First-principles data

Compound	Symmetry	Case	Theory	Calculated smallest direct gap [eV]
delafossite CuRhO2	R-3m	-	GW (G0W0@PBE)	1.886
SnHfZn₂O₆	#146	-1.5% uniaxial strain along [0001], other dimensions held	HSE06@PBE	4.386